Simulation summary

compound & space group & case & theory & remark & result \\
\hline
SrTlSCl & R3m & Se substituting for S, 1 in 7 & HISS & - & theoretical maximum gap around the Fermi energy 3.775 eV; theoretical HOMO-LUMO energy gap ΔE_HL 3.775 eV \\
InGa4P2Sb3 & No. 160 & (11-20)-oriented surface, 4.2 Å film & GGA-PBEsol & - & surface formation energy 0.5 J m-2 \\
RuCu2Al6 & No. 164 & - & r²SCAN & - & ΔE_f -0.3 eV atom⁻¹ \\
Ir3S8 & No. 148 & O_S center (3-fold site), 1 in 24 & HSE & doubtful: the cells may differ in a second way, such as a distortion that only some of them made, so their differences needn't come from the stated change & D(E) averaged from about 0.4 eV below to about 0.4 eV above E_F 0.119 states/eV per atom \\